Calculated properties

At the ωB97M-V/SMD//B3LYP-D4 with no outer waters level, aqueous [Ge(HO2)2(OH)4]²⁻ (octahedral, singlet, ligand bound by 2 O, protonated at O ×2; ligand, in any protonation state: peroxide) shows a lowest Wiberg bond order from Ge to the ligand's O of 0.44, a highest Wiberg bond order from Ge to the ligand's O of 0.48, a smallest WBI between Ge and coordinated OH⁻ of 0.54 and a largest Ge–O(hydroxo) Wiberg bond index of 0.60. At the HSE06 on r2SCAN geometries level, an O atom (bonded to 3 In and 1 Zn; to 2 In and 2 Zn without the defect; 2.06 Å from the defect) at an O vacancy holding one H (charge -1; as H on metal; the missing O was bonded to 1 In, 1 Ga and 1 Zn; nearest metals Ga at 1.6 Å, In at 2.2 Å, Zn at 2.9 Å, In at 3.3 Å and In at 3.5 Å) in amorphous multicomponent oxide with In, Ga and Zn cations in a mole ratio of 5:1:6 (remark: such values missed their lab check; a learned potential made the glass; it may ionize in a larger cell; metals trap two of the electrons, and in HSE06 such forms are almost never as stable as charge +1) shows an oxygen-17 quadrupolar coupling C_Q of -1.55 MHz. At the DFT (r2SCAN) level, an O atom (bonded to 3 In; 3.32 Å from the defect) at an O vacancy (charge 0; the missing O was bonded to 1 In and 2 Zn; nearest metals Zn at 1.6 Å, In at 1.8 Å, Zn at 2.1 Å, Zn at 3.8 Å and In at 4.0 Å) in low-density amorphous InGaZnO4 (5.24 g/cm³) (remark: not checked against measurements; a learned potential made the glass; with the core hole its sign may differ) shows an initial-state contribution to the O 1s binding energy shift from the average over O atoms in the defect-free film of -0.45 eV and an O 1s binding energy shift in the initial-state approximation, relative to the same atom without the defect of -0.07 eV. At the optB88-vdW//rev-vdW-DF2 level, CHNH2 adsorbed on Ir(111) precovered with 9.7 F per nm² (1.03 nm² cell) (remark: the same calculation in rev-vdW-DF2 missed its lab check on clean surfaces) shows a formation energy E_f with respect to gaseous CH4, NH3 and H2 of -0.82 eV and a change in E_ads with respect to the pristine surface (positive = less strongly bound) of -1.11 eV. At the r2SCAN+rVV10 level, a short-circuited metal-ferroelectric-metal capacitor with (001)-oriented Pca21 Hf0.5Zr0.5O2 and CoSi2(110) electrodes (8 cation planes thick, ordered alloy, fluorite-type CoSi2 strained to fit the film, abrupt single-domain model, polarization counted from cubic fluorite, planes counted from the interface that the polarization points away from) (remark: not checked against measurements) shows a DOS at the Fermi level in cation layer 7 of 0.0056 per eV per cation and a DOS at the Fermi level in cation layer 8 of 0.095 per eV per cation. According to DFT (LDA), polar orthorhombic (Pca21) ZrO2 with Y on 6.25% of the cation sites and compensating vacancies on 1.56% of the O sites ((001) film at +1% biaxial strain, one quasi-random Zr30Y2O63 cell, single domain, axis 1 the long one and 3 along the polarization as counted from fluorite) (remark: not checked against measurements) has an elastic stiffness C44 of 79 GPa, an elastic stiffness C55 of 76 GPa and an elastic stiffness C66 of 107 GPa. At the a collision-limit estimate on ωB97M-V//PBE0-D3(BJ) level, the gas-phase reaction SnH2(NHMe2) → SnH2 + HNMe2 (remark: not checked against measurements) shows a log10 of the upper-bound first-order rate constant (s⁻¹) in the high-pressure limit at 200 °C of 6.2, a log10 of the upper-bound first-order rate constant (s⁻¹) in the high-pressure limit at 300 °C of 8.2 and a log10 of the upper-bound first-order rate constant (s⁻¹) in the high-pressure limit at 400 °C of 9.5. At the harmonic transition-state theory on rev-vdW-DF2 level, the reaction CH3CO* → CH2CO* + H* on Si-terminated IrSi(011) (axes b < a < c) (remark: this method missed its lab check on barriers) shows a log10 of the forward rate coefficient in s⁻¹ at 200 °C of 2.4, a log10 of the forward rate coefficient in s⁻¹ at 300 °C of 4.2, a log10 of the forward rate coefficient in s⁻¹ at 400 °C of 5.4 and a log10(k_rev/s⁻¹) at 300 °C, per site at unit coverages of 6.6. At the DFT (r2SCAN) level, C on O's site next to interstitial H in alpha-Al2O3 (R-3c) (charge +1, C1 symmetry, local vibrational mode: the highest of 3, mainly a stretch of C-H) shows a H→D isotope shift of the defect's harmonic vibrational frequency of -855.2 1/cm, a harmonic isotopic frequency ratio ω_H/ωD (D substituted for the H atom of the defect) of 1.364 and a harmonic isotopic shift Δν relative to ¹²C on ¹³C labeling of the defect's C atom of -8.7 1/cm. According to DFT (r2SCAN), H at the coincidence interface of Ru(0001) with Ti(0001) (one solute atom per 1.01 nm², matched at 16:13 surface cells, rotated by 13.9°, Ti strained by 2.2% and 2.2%) (remark: not checked against measurements; an idealized interface, with no sites tried inside the Ti; the conductor would break within itself first) has a free-surface segregation energy from an interstitial site in bulk Ru (negative if bound) (solute on the Ti fracture surface) of -1.47 eV. According to r2SCAN+rVV10, tricarbonyl(trimethylenemethane)ruthenium adsorbed on a full inhibitor layer of ethanol (bound by EtOH + OH* → C2H5O* + H2O; 4.1 per nm²), less one molecule per cell, on amorphous TiO2 film surface with an areal OH density of 4.1/nm² (1.46 nm² cell) (remark: one patch of a glass that a learned potential made) has a minimum interatomic distance between H of the adsorbed molecule and O of the substrate surface of 2.39 angstrom, a z-position of the precursor Ru relative to the top heavy atom of the undisturbed layer of 0.6 angstrom and a Q_Bader(adsorbate) of 0.00 e. According to PBE0-D3(BJ)//ωB97X-D3(BJ), the gas-phase dissociative electron attachment e⁻ + Zr(SiH3)(OMe)3 → Zr(SiH3)(OMe)2⁻ + OCH3 (remark: not checked against measurements; a ground state's spin is unsure) has a 0 K thermochemical threshold energy of 4.24 eV. At the DFT (r2SCAN) level, a Ga atom (neighbours O at 1.82, 1.83, 1.87 and 1.87 Å; nearest metal Zn at 2.95 Å; 4.27 Å from the defect) at an O vacancy (charge +1; the missing O was bonded to 1 Ga and 3 Zn; nearest metals Ga at 1.7 Å, Zn at 1.8 Å, Zn at 2.6 Å, Zn at 2.6 Å and Zn at 3.5 Å) in a-Ga-Zn-O (cation ratio Ga:Zn = 1:2) (remark: not checked against measurements; a learned potential made the glass; this method's Ga and In couplings were 30 to 70% too small in two measured radicals; the isotropic part lacks core polarization; this form is never the stable one in HSE06) shows an a_iso for ⁶⁹Ga of 49.4 MHz, a smallest-magnitude principal value of the ⁶⁹Ga hyperfine tensor of 46.9 MHz, a principal ⁶⁹Ga hyperfine coupling constant of intermediate magnitude of 47.5 MHz and a principal ⁶⁹Ga hyperfine coupling constant of largest magnitude of 53.9 MHz. At the DFT (r2SCAN) level, a single oxygen vacancy flanked by 2 N that substitute for 2 O, near the interface of amorphous HfO2 on amorphous In2O3 (0.6 Å into the amorphous In2O3 from interface 1) (remark: one site in one model; shallow levels aren't counted; the defect moves or rebonds away from this site) shows a thermodynamically stable charge state for all Fermi levels in the gap of amorphous In2O3 of 3 e. At the r2SCAN+rVV10 level, a free-standing (111) film of 8 cation layers cut from polar orthorhombic (Pca21) ZrO2 (polar axis c, with 4 H2O taken up on each face per 46 Å² cell) (remark: not checked against measurements; some molecules are loosely bound and turn easily; sensitive to the arrangement of H; the k-mesh can miss a band edge) shows a χ (bulk CBM, P⁺ surface) of 0.24 eV and an electron affinity χ of the negatively poled surface, referenced to the bulk conduction band minimum of 4.46 eV. According to DFT (PBEsol), GaN in the flat-layer P6_3/mmc-type hexagonal structure (planarity imposed), with Mg on 4.17% and Si on 4.17% of cation sites (stress-free, one quasi-random Ga44Mg2Si2N48 cell) (remark: not checked against measurements) has a unit-cell dimension a of 3.309 angstrom and a c-axis lattice parameter of 4.674 angstrom. According to HSE06 on r2SCAN+rVV10 geometries, a freestanding (011)-oriented HfO2 thin film 8 cation layers thick, cut from the ferroelectric orthorhombic Pca2_1 phase (polar axis c, with 1 × (OH⁻ added on the positive face and H⁺ added on the negative face) per 37 Å² cell) (remark: not checked against measurements; sensitive to the arrangement of H) has a vacuum-level shift on going from the negatively to the positively polarised face of 1.49 eV. According to RPBE//rev-vdW-DF2, C6H6/Mo5Si3(110) adlayer system with Si termination (1.01 nm² cell) (remark: not checked against measurements) has an average E_ads at 1.0 adsorbates/nm², negative for exothermic adsorption of 0.25 eV, an average E_ads at 2.0 adsorbates/nm², negative for exothermic adsorption of 0.55 eV, an average E_ads at 3.0 adsorbates/nm², negative for exothermic adsorption of 0.48 eV and an average E_ads at 4.0 adsorbates/nm², negative for exothermic adsorption of 0.41 eV. According to r2SCAN ΔSCF on r2SCAN+rVV10 geometries, a Ti atom (bonded to 4 I, and to 2 O of the surface) of intact adsorbed TiI4 on am-SiO2 with a surface OH concentration of 4.1 per nm² (coverage 0.69 per nm²) (remark: its lab check passed, but had no case like this; one small patch, and a learned potential made the glass; the surface is metastable, as it has a lower form; its calibration, in a metal, may not carry over; less sure for a transition metal in a compound) has a Ti 2p3/2 binding energy (referenced to the vacuum level of the adsorbate-free surface, calibrated to one measured line) of 462.46 eV. At the scalar-relativistic ωB97M-V level, an isolated pair of neutral V and Cd atoms (lowest electronic state found, relative to the separate atoms) (remark: not checked against measurements) shows an interaction energy at a separation of 0.25 Å of 11251.9 eV, an interaction energy at a separation of 0.3 Å of 7286.9 eV, an interaction energy at a separation of 0.35 Å of 4902.0 eV, an interaction energy at a separation of 0.4 Å of 3426.9 eV, an interaction energy at a separation of 0.45 Å of 2470.4 eV and an interaction energy at a separation of 0.5 Å of 1831.7 eV. At the ωB97X-D3(BJ) level, gaseous BiCl3 (name: bismuth trichloride) shows a harmonic vibrational frequency of mode 1 of 6 (ascending order) of 108 1/cm, a harmonic vibrational frequency of mode 2 of 6 (ascending order) of 110 1/cm, a harmonic vibrational frequency of mode 3 of 6 (ascending order) of 125 1/cm, a harmonic vibrational frequency of mode 4 of 6 (ascending order) of 348 1/cm, a harmonic vibrational frequency of mode 5 of 6 (ascending order) of 348 1/cm and a harmonic vibrational frequency of mode 6 of 6 (ascending order) of 373 1/cm. According to rev-vdW-DF2, the reaction Al(CH3)3* → Al(CH3)2* + CH3* on Al/Ir-terminated IrAl(110) (remark: this method puts whole depositions too far uphill; a bond is so stretched that an adsorbate may be little more than its pieces) has a reaction energy with each species adsorbed separately of -0.26 eV. At the DFT (PBEsol) level, the asymmetric 46.8° grain boundary (1 -12 8)/(14 -3 2) (Σ19) in L12 Al3Sc (remark: not checked against measurements) shows a grain boundary formation energy of 1 J m-2. At the rev-vdW-DF2 level, the bond scission of adsorbed CH3OH that gives CH2OH* and H* on nickel (111) shows a TS C···H distance (bond cleavage) of 1.56 angstrom, a ν_imag of the transition state (magnitude, slab frozen) of 857 1/cm, a net Bader charge of the adsorbate at the transition state of -0.04 e and a zero-point energy contribution to the forward activation barrier of -0.19 eV. According to scalar-relativistic CCSD(T), an isolated C⁰–Ca⁰ atom pair (lowest electronic state found, relative to the separate atoms) (remark: not checked against measurements) has an interaction energy at a separation of 1.4 Å of 3.891 eV, an interaction energy at a separation of 1.5 Å of 2.425 eV, an interaction energy at a separation of 1.6 Å of 1.428 eV, an interaction energy at a separation of 1.8 Å of -0.141 eV and an interaction energy at a separation of 2 Å of -1.414 eV. At the ωB97M-V/SMD//B3LYP-D4 level, the aqueous SiCl(OH)2-Cl + H2O reaction (Si-Cl cleavage) (3 further explicit waters, in pure water, associative path) (remark: this method missed its lab check) shows an effective activation Gibbs energy at 25 °C (maximum rise above the lowest preceding minimum, reactants included) of 33.8 kJ/mol and a lg(k/s⁻¹) per bond from Eyring theory in pure H2O at 25 °C of 6.9. According to hybrid DFT (HSE06), an O vacancy (charge +1; the missing O was bonded to 3 Ga; nearest metals Ga at 1.7 Å, Ga at 2.7 Å, Ga at 3.2 Å, Zn at 3.3 Å and Zn at 3.4 Å) in amorphous multicomponent oxide with In, Ga and Zn cations in a mole ratio of 1:2:1 (remark: not checked against measurements; a learned potential made the glass) has an energy relative to the average of the two neighboring charge states (positive if this form is never stable) of 0.85 eV. According to rev-vdW-DF2, the reaction CH3OH* → CH2OH* + H* on Mo(111) has a TS C···H distance (bond cleavage) of 1.48 angstrom, a ν_imag of the transition state (magnitude, slab frozen) of 824 1/cm, a net Bader charge of the adsorbate at the transition state of -0.29 e and a zero-point energy contribution to the forward activation barrier of -0.18 eV. According to DFT (PBEsol), Cu substituting for Si at the Σ5 (310)[001] symmetric tilt grain boundary in fluorite NiSi2 (one solute atom per 0.92 nm²) (remark: not checked against measurements; the fracture surfaces are metastable; the cut leaves faces that lie above the crystal's plain ones) has a Rice-Wang ΔW_sep per solute, most favorable free-surface site on either side of the fracture (< 0 embrittling) of -0.41 eV. According to r2SCAN+rVV10, one strontium atom on an unsupported, defect-free monolayer of 1H-MoS2 (remark: not checked against measurements; assumes that the spin changes freely) has a cross-layer diffusion barrier starting at the landing site of 7.85 eV. According to PBEsol on r2SCAN geometries, amorphous In2O3 with one added Mo atom (charge 0, mean over cells' lowest sites) (remark: not checked against measurements; a learned potential made the glass; charge or spin leaves the guest in some cells) has a formation energy with μ_Mo = E(bulk Mo) of -0.61 eV and a solution energy relative to a free Mo atom of -7.72 eV. At the HISS level, Au_{Si} in 4H-CSi (on the hexagonal site of Si, net spin 3 μB at charge 0 and 2 μB at charge -1) (remark: such values missed their lab check) shows a relaxation energy in charge state 0, from the equilibrium geometry of charge state -1 of 0.29 eV, a Huang-Rhys parameter for charge state 0, from the relaxed geometry of charge state -1 of 6.1, an effective vibrational quantum ħΩ at charge 0 along the generalized coordinate Q between charge states 0 and -1 of 37 meV, a relaxation energy in charge state -1, from the equilibrium geometry of charge state 0 of 0.29 eV, a Huang-Rhys parameter for charge state -1, from the relaxed geometry of charge state 0 of 6.0 and an effective vibrational quantum ħΩ at charge -1 along the generalized coordinate Q between charge states 0 and -1 of 38 meV.